Ta substituting for Sc at the Σ5 (210)[001] symmetric tilt grain boundary in L12 Al3Sc, one solute atom per 1.12 nm²; r²SCAN (remark: not checked against measurements); ΔW_sep per solute atom (Rice-Wang), solute at the most stable site of either fracture surface, negative for embrittlement -0.22 eV; ΔW_sep per unit area with the solute on its preferred fracture surface, at the most stable site -0.03 J m-2; E_seg^FS (substitutional in bulk Al3Sc → lowest-energy site on either fracture surface, negative = bound) -0.36 eV
gas-phase reaction MoOF3 → MoF3 + O; r²SCAN-D4//PBE0-D3(BJ) (remark: not checked against measurements); molar reaction enthalpy at 298 K 609.2 kJ mol⁻¹